Calculated properties

A platinum substitutional on niobium (Pt_Nb) in A15 Nb3Si (site fraction 1/24) was studied in DFT (PBEsol), where its substitutional energy equals -1.24 eV.

Within LAK, a tantalum substitutional on zirconium (Ta_Zr) in LaZrSi (#129) (site fraction 1/8) (remark: doubtful: it includes the strain energy of another functional's geometry) is found to have a substitutional energy of 0.41 eV.

Within DFT-LDA, a rhodium substitutional on indium (Rh_In) in In2Ge2O7 (#227) (site fraction 1/8) (remark: doubtful: it includes the strain energy of another functional's geometry) is found to have a substitutional energy of 3.96 eV.

A magnesium substitutional on sodium (Mg_Na) (site 2 of 2) in Na2CaSnBr6 (#146) (site fraction 1/6) was studied in PBEsol+D3(BJ), where its substitutional energy equals 1.37 eV.